r²SCAN predicts that Ba3O8Sr3Zr (space group C2/m, no. 12) (remark: doubtful: two programs disagree under PBEsol) has a ΔE_mix vs. Fm-3m Sr6ZrO8 and Fm-3m Ba6ZrO8 of 28.61 meV/atom. HSE gives Ba5SrZrO8 (space group Immm) a ΔE_mix vs. Fm-3m Sr6ZrO8 and Fm-3m Ba6ZrO8 of 11.04 meV/atom.